Calculated properties

When Ti at the Si position complexed with S at the C position (Ti_{Si}–S_{C}) in 4H-SiC (No. 186) (4H polytype, charge 0, spin 1, on the quasi-cubic site of C and the quasi-cubic site of Si, about C3v symmetry, nucleus: Si with 4 C at 1.83 to 1.94 Å, 2.71 Å from the atom with the most spin, mean of 3 alike) is calculated with PBEsol on HSE06 geometries, the net spin within the atom's Voronoi cell is 0.036 electrons.

We ran r2SCAN on HSE06 geometries on C on Al's site next to Zn on Al's site in α-Al2O3 (R-3c) (charge +1, spin 1/2, about C1 symmetry, nucleus: Zn with 5 O at 1.93 to 2.14 Å, part of the defect, 1.94 Å from the atom with the most spin) (remark: the isotropic part lacks core polarization) and found that its a_iso(⁶⁷Zn) is -23.9 MHz and its Zn-67 anisotropic HFCC A_dip (A∥ = A_iso + 2A_dip) is 6.13 MHz.

We ran rev-vdW-DF2 on the reaction Ir(cod)(Cp)* → Ir(cyclo[CCHCHCHCH])(cod)* + H* on Ir(211) precovered with 7.7 NH per nm² (1.82 nm² cell, cod: 1,5-cyclooctadiene) and found that its dTS(C-H), breaking bond is 1.22 Å, its imaginary frequency of the transition state (magnitude, rigid slab) is 39 1/cm, its q_Bader(ads) at the TS is 0.05 e and its ΔZPE‡ (forward) is -0.10 eV.

When Sn at the La position (Sn_{La}) in hexagonal La2O3 (M_tot = 0 μ_B at q = -1, M_tot = 1 μ_B at q = -2, metastable state at q = -1) is calculated with HISS (remark: one charge is never the lowest (negative U); one vibration describes it poorly; such values missed their lab check), the Huang–Rhys factor S for relaxation in charge state -1 from the geometry of charge state -2 is 81, the effective vibrational quantum ħΩ at charge -1 along the generalized coordinate Q between charge states -1 and -2 is 23 meV and the effective vibrational quantum ħΩ at charge -2 along the generalized coordinate Q between charge states -1 and -2 is 14 meV.